{"compound": "zinc blende BePo", "method": "HSE06", "computed least direct gap [eV]": 2.53, "computed band gap with spin-orbit coupling [eV]": 1.37}
{"compound": "ScInO₃", "space_group": "R3̄, No. 148", "method": "r²SCAN", "magnetic moment [μB per atom]": 0.00}